Computed values

With harmonic transition-state theory on r²SCAN+rVV10//rev-vdW-DF2, we obtain for the reaction Al(MeCp)I* → Al(MeCp)* + I* on Al/Sc-terminated Al3Sc(111) (remark: the same calculation in rev-vdW-DF2 missed its lab check on barriers) a log10 of the backward rate constant in s⁻¹ (300 °C, per site at unit coverages) of 8.7.
With DD-PBE0 on r²SCAN geometries, we obtain for an additional Ru atom in BPSG containing three B and two P atoms for every 14 Si atoms (charge q = -1, EF − E_VBM = Eg/2, mean of the per-cell minimum-energy sites) (remark: not checked against measurements; the glass is a bond-switching model) a solution energy (against a free Ru atom) of 0.99 eV.
Calculations on a free-standing ZrO2 slab (parent phase: polar orthorhombic Pca21, orientation: (111), cation layers: 2) (1 by 2 cell, polar axis c, positive face gains and negative face loses 1 O²⁻ per 92 Å² cell, face names follow the film's polarization when cut) with LDA on r²SCAN+rVV10 geometries (remark: not checked against measurements) yield an energy of the crystal that it was cut from relative to the bulk monoclinic (P21/c) phase of 40.1 meV per cation.
Calculations on an O atom (bonded to 3 Ga; 3.29 Å from the defect) (the lower in coupling of 2 such) at interstitial H (charge -1; as a hydroxyl; nearest metals Ga at 2.2 Å, Ga at 2.7 Å, Ga at 3.0 Å, Ga at 3.2 Å and Ga at 3.3 Å) in Ga2O3 (amorphous) with HSE06 on r²SCAN geometries (remark: such values missed their lab check; a learned potential made the glass; metals trap two of the electrons, and in HSE06 such forms are almost never as stable as charge +1; includes a lasting rearrangement of the glass) yield a quadrupole coupling C_Q of ¹⁷O of 6.18 MHz.
Calculations on the reaction Fe* + TiCl4(g) → [1 Ti in Fe's place, with 1 Cl adsorbed]* + FeCl3(g) at a top Fe atom (originally bonded to 5 O) on bare (01-12) face of alpha-phase Fe2O3 (1.35 nm² supercell) with r²SCAN+rVV10 (remark: not checked against measurements) yield a reaction energy of the conversion of -0.81 eV.
With rev-vdW-DF2//r²SCAN+rVV10, we obtain for the etch step (*Si)2(*SiH)SiF + H2O(g) → (*Si)2SiF(OH) + *SiH2 (H2O breaking the Si-Si dimer bond) on Si(100)-(2×1) passivated with one H per dimer atom (two per dimer) (1.18 nm² supercell) (remark: not checked against measurements) an adsorption energy before reaction (negative if bound) of -0.24 eV and a reaction energy (from the separated reactants to the product) of -1.01 eV.
Calculations on gaseous Zr(NMe2)(OH) (name: (dimethylamido)(hydroxo)zirconium) with r²SCAN-D4//ωB97X-D3(BJ) (remark: not checked against measurements) yield an anion vertical detachment energy of 0.37 eV.
With CCSD(T)//ωB97X-D3(BJ), we obtain for the gas-phase dissociative ionization e⁻ + Zr(NH2)(NMe2) → Zr(NH2)⁺ + NMe2 + 2 e⁻ (remark: not checked against measurements; a ground state's spin is unsure) a thermochemical threshold energy at 0 K of 10.03 eV.
Calculations on the dissociation of adsorbed CH3C(C)C(CH2)CH3 into adsorbed CH3C(C)C(CH)CH3 and adsorbed H on the Ru/Si-terminated (110) surface of CsCl-type RuSi with RPBE//rev-vdW-DF2 yield an activation barrier from the adsorbed reactant of 0.74 eV.
Calculations on the reaction Mo((CH3)3CN)2Cl2(g) + 3/4 (CH3)2NNH2(g) → Mo(s) + 5/2 CH3C(CH3)NH(g) + 3/4 CH3NCH2(g) + 1/4 CH3CN(g) + 2 HCl(g) with ωB97M(2) with measured sublimation enthalpies (remark: the same calculation in ωB97M-V missed its lab check) yield a reaction enthalpy at 298 K of 2.26 eV.
Calculations on the elementary step RuCl(CO)* + * → RuCl* + CO* on Al-terminated RuAl(100) with rev-vdW-DF2 (remark: this method puts whole depositions too far uphill) yield a reaction energy (each species adsorbed separately) of 1.24 eV.
With HSE06 ΔSCF on r²SCAN+rVV10 geometries, we obtain for a C atom (bonded to 2 H and 2 C; C-C 1.52 to 1.53 Å) of gaseous butylamine (BuNH2) (gas phase, single molecule) a core-level C 1s binding energy (from the vacuum level, calibrated to one measured line) of 290.42 eV and a core-level C 1s binding-energy shift (relative to C bonded to 4 H in gaseous CH4) of -0.42 eV.
Calculations on an O atom (bonded to 3 In at 2.10 to 2.19 Å) in amorphous indium gallium zinc oxide with an atomic ratio of In:Ga:Zn = 5:1:3 (melt-quench model no. 2, without defects) with r²SCAN with semicore states (remark: such values missed their lab check; a learned potential made the glass) yield a quadrupole coupling C_Q of ¹⁷O of 3.05 MHz.
With r²SCAN+rVV10, we obtain for an O atom (bonded to H and C, and to Hf of the surface) of intact adsorbed EtOH on OH-terminated amorphous HfO2 (6.7 OH nm⁻²) (adsorbate coverage of 0.84 per nm²) (remark: one small patch, and a learned potential made the glass) a bond length O-H of 0.97 Å, a bond length O-C of 1.45 Å, a bond length O-Hf (to the surface) of 2.40 Å and a height above the adsorbate-free surface's top heavy atom of -1.4 Å.
With transition-state theory on optB88-vdW//r²SCAN+rVV10, we obtain for the reaction benzaldehyde → C7H6O* (in which the surface's Si-N bond parts) on a-Si3N4 surface bearing 4.3 NH2 groups and 4.3 NH groups per nm² (1.16 nm² slab cell, gas phase at 10 Pa) (remark: r2SCAN+rVV10 missed its lab check on sticking probabilities; its edge-sharing tetrahedra may be unusually reactive; one patch of a glass that a learned potential made; the slab has a lower form) a Arrhenius activation energy of the reaction from the adsorbed state (250 °C) of 1.23 eV, a log10 of the rate constant of the reaction from the adsorbed state in s⁻¹ (250 °C) of -0.8, a log10 of the reverse rate constant in s⁻¹ (250 °C) of -1.8 and a log10 of the forward rate per site in s⁻¹, ignoring the reverse reaction (250 °C) of -6.2.
With HSE06 on r²SCAN geometries, we obtain for an In atom (neighbours O at 2.05, 2.18, 2.20 and 2.31 Å; nearest metal Zn at 3.04 Å; 1.93 Å from the defect) with the most spin in its sphere at an O vacancy holding one H (charge 0; as H on metal; the missing O was bonded to 2 In and 1 Zn; nearest metals In at 1.9 Å, In at 2.3 Å, Zn at 2.4 Å, In at 3.2 Å and Zn at 3.3 Å) in low-density non-crystalline InGaZnO4 (mass density 5.53 g/cm³) (remark: not checked against measurements; a learned potential made the glass; this method's Ga and In couplings were 30 to 70% too small in two measured radicals; the isotropic part lacks core polarization; this form is never the stable one in HSE06) an isotropic ¹¹⁵In hyperfine coupling of 4894 MHz, a principal ¹¹⁵In hyperfine value (smallest in size) of 4786 MHz, a principal ¹¹⁵In hyperfine value (middle in size) of 4789 MHz and a principal ¹¹⁵In hyperfine value (largest in size) of 5107 MHz.